Calculated properties

A surface Co atom (bonded to H and 9 Co; level with the adsorbate-free surface's top heavy atom; one of 2 alike) beside the adsorbed product of the step B2H6 → H* + B2H5* (B2H6 dissociates at its B-H bond) on adsorbate-free Co(0001) (at a coverage of 1.19/nm²) was studied in r2SCAN ΔSCF on r2SCAN+rVV10 geometries (remark: its lab check passed, but had no case like this; its calibration, in a metal, may not carry over; the product may have lower forms; about the mean of a spin-split line), where its Co 2p3/2 binding energy (referenced to the Fermi level, calibrated to one measured line) equals 778.37 eV.